DFT results

Calculations on trigonal InGeTe₃ (P3̄1m) with LDA yield a volume of 30.4 Å³/atom.

Calculations on tetragonal silver cadmium aluminum telluride AgCd₂AlTe₄ (I4̄2m) (-1.5% equibiaxial strain in (001)) with LDA yield an energy relative to the unstrained cell of 2.275 meV/atom and a mean in-plane stress, positive in tension of -0.768 GPa.